Calculations on rhombohedral GdILi₂O₆ (No. 148) with r²SCAN yield a per-atom electron population of the occupied O(2p) states of 5.0 and a band center ε_2p − E_VBM of occupied O states of -2.01 eV. Calculations on Mg6InGa3 (P21/m) with r²SCAN yield a per-atom electron population of the occupied In(5s) states of 1.5, an E_F-referenced center of mass of the occupied In 5s partial DOS of -5.51 eV, a per-atom electron population of the occupied In(5p) states of 3.1, an E_F-referenced center of mass of the occupied In 5p partial DOS of -2.82 eV, a per-atom electron population of the occupied Ga(4s) states of 1.6 and an E_F-referenced center of mass of the occupied Ga 4s partial DOS of -6.01 eV. With r²SCAN, we obtain for Y12Pd5In (Immm) a per-atom electron population of the occupied In(5p) states of 2.7 and an E_F-referenced center of mass of the occupied In 5p partial DOS of -1.63 eV. Calculations on tetragonal AsGeMnO (No. 129) with r2SCAN+rVV10 yield a per-atom electron population of the occupied Mn(3d) states of 5.7, an E_F-referenced center of mass of the occupied Mn 3d partial DOS of -2.58 eV, a per-atom electron population of the occupied Ge(4s) states of 1.6, an E_F-referenced center of mass of the occupied Ge 4s partial DOS of -5.78 eV, a per-atom electron population of the occupied Ge(4p) states of 1.3 and an E_F-referenced center of mass of the occupied Ge 4p partial DOS of -4.01 eV. Calculations on bütschliite C₂CaK₂O₆ with r²SCAN yield a per-atom electron population of the occupied K(3p) states of 6.0, a band center ε_3p − E_VBM of occupied K states of -12.08 eV, a per-atom electron population of the occupied C(2p) states of 1.4, a band center ε_2p − E_VBM of occupied C states of -6.02 eV, a per-atom electron population of the occupied O(2p) states of 4.9 and a band center ε_2p − E_VBM of occupied O states of -3.13 eV. Calculations on orthorhombic Cs₂Cd₃Te₄ (cesium cadmium telluride) (No. 72) with r2SCAN+rVV10 yield a per-atom electron population of the occupied Cs(5p) states of 6.0, a band center ε_5p − E_VBM of occupied Cs states of -8.53 eV, a per-atom electron population of the occupied Cd(4d) states of 10, a band center ε_4d − E_VBM of occupied Cd states of -8.20 eV, a per-atom electron population of the occupied Te(5s) states of 1.9 and a band center ε_5s − E_VBM of occupied Te states of -10.31 eV. Calculations on monoclinic C₆H₆NO₆P (No. 4) with r2SCAN+rVV10 yield a per-atom electron population of the occupied C(2p) states of 2.7, a band center ε_2p − E_VBM of occupied C states of -4.28 eV, a per-atom electron population of the occupied H(1s) states of 0.6, a band center ε_1s − E_VBM of occupied H states of -6.07 eV, a per-atom electron population of the occupied P(3p) states of 1.1 and a band center ε_3p − E_VBM of occupied P states of -6.80 eV. With r²SCAN, we obtain for cubic CuSbSe (No. 198) a per-atom electron population of the occupied Se(4p) states of 4.6 and an E_F-referenced center of mass of the occupied Se 4p partial DOS of -4.01 eV. With r²SCAN, we obtain for tetragonal VNi₁₅Ge₄ (vanadium nickel germanide) (No. 123) a per-atom electron population of the occupied Ge(4p) states of 3.1 and an E_F-referenced center of mass of the occupied Ge 4p partial DOS of -5.10 eV. Calculations on orthorhombic Co₂In₂Ga intermetallic (No. 71) with r²SCAN yield a per-atom electron population of the occupied Ga(4s) states of 1.2, an E_F-referenced center of mass of the occupied Ga 4s partial DOS of -6.50 eV, a per-atom electron population of the occupied Ga(4p) states of 2.2 and an E_F-referenced center of mass of the occupied Ga 4p partial DOS of -4.21 eV. With r²SCAN, we obtain for rhombohedral B₂HfO₆Ra (No. 167) a per-atom electron population of the occupied Hf(5d) states of 1.7, a band center ε_5d − E_VBM of occupied Hf states of -3.97 eV, a per-atom electron population of the occupied B(2p) states of 1.0, a band center ε_2p − E_VBM of occupied B states of -4.60 eV, a per-atom electron population of the occupied O(2p) states of 5.0 and a band center ε_2p − E_VBM of occupied O states of -2.92 eV. Calculations on BaSrSn2 (Cmcm) with r²SCAN yield a per-atom electron population of the occupied Ba(5p) states of 6.0, an E_F-referenced center of mass of the occupied Ba 5p partial DOS of -14.10 eV, a per-atom electron population of the occupied Sn(5s) states of 1.6, an E_F-referenced center of mass of the occupied Sn 5s partial DOS of -7.13 eV, a per-atom electron population of the occupied Sn(5p) states of 3.6 and an E_F-referenced center of mass of the occupied Sn 5p partial DOS of -1.83 eV. With r2SCAN+rVV10, we obtain for triclinic C₁₁H₁₀BrF₃N₂O₃S (No. 2) a per-atom electron population of the occupied C(2p) states of 2.7, a band center ε_2p − E_VBM of occupied C states of -4.70 eV, a per-atom electron population of the occupied H(1s) states of 0.7, a band center ε_1s − E_VBM of occupied H states of -5.51 eV, a per-atom electron population of the occupied O(2p) states of 4.8 and a band center ε_2p − E_VBM of occupied O states of -2.37 eV. With r²SCAN, we obtain for SrAgZnGe2 (I-4m2) a per-atom electron population of the occupied Ag(4d) states of 9.8, an E_F-referenced center of mass of the occupied Ag 4d partial DOS of -5.34 eV, a per-atom electron population of the occupied Zn(3d) states of 10, an E_F-referenced center of mass of the occupied Zn 3d partial DOS of -7.66 eV, a per-atom electron population of the occupied Ge(4s) states of 1.6 and an E_F-referenced center of mass of the occupied Ge 4s partial DOS of -8.80 eV. Calculations on monoclinic La₂Sc₃Si₄ (lanthanum scandium silicide) (No. 14) with r²SCAN yield a per-atom electron population of the occupied Si(3p) states of 3.1 and an E_F-referenced center of mass of the occupied Si 3p partial DOS of -2.36 eV. Calculations on cubic PdAu intermetallic (No. 221) with r²SCAN yield a per-atom electron population of the occupied Pd(4d) states of 9.4, an E_F-referenced center of mass of the occupied Pd 4d partial DOS of -1.96 eV, a per-atom electron population of the occupied Au(5d) states of 9.7 and an E_F-referenced center of mass of the occupied Au 5d partial DOS of -3.67 eV.